Formula & Case & Functional & Remark & Result \\
\hline
freestanding (100)-oriented monoclinic HfO₂ (P21/c) thin film with a thickness of 3 cation layers & adsorbate-free & r2SCAN+rVV10 & not checked against measurements; it may have no barrier to the lower form; only metastable & mean bond length of oxygen with 2 cation neighbours on the face of lower vacuum level E_vac 1.98 Å; mean Bader charge on O atoms coordinated by 2 cations on the lower-vacuum-level face -1.27 e; mean bond length of oxygen with 3 cation neighbours on the face of lower vacuum level E_vac 2.15 Å; mean Bader charge on O atoms coordinated by 3 cations on the lower-vacuum-level face -1.35 e \\
amorphous In-Ga-Zn oxide (In:Ga:Zn = 4:2:3) & In atom (bonded to 5 O; 2.68 Å from the defect) at an O vacancy (charge +2; the missing O was bonded to 2 In, 1 Ga and 1 Zn; nearest metals Zn at 1.8 Å, Ga at 2.5 Å, In at 2.6 Å, In at 2.7 Å and Zn at 3.5 Å) & r²SCAN & not checked against measurements; a learned potential made the glass; the structure isn't a minimum in HSE06; without the cell's charged background, about 0.2 eV higher per unit of positive charge; with the core hole its sign may differ & In 1s XPS binding energy shift (initial-state approximation) referenced to the mean of all In sites in the defect-free film 0.37 eV; ΔEB(In 1s, initial state) with respect to the same site in the defect-free cell 0.32 eV \\